DFT-PBEsol gives monoclinic SnHfGeSiO8 (space group Pm, #6) (remark: doubtful: the cell and its end members may not have kept one structure) an excess enthalpy over a mechanical mixture of Pm SnGe2SiO8 and Pm SnHf2SiO8 of 15.67 meV atom⁻¹.